First-principles data

formula, space group, method, shear modulus [GPa], Young's modulus [GPa]
Cu2 S3 Se1 Si1 Zn1, "P1, No. 1", r²SCAN, 37, 96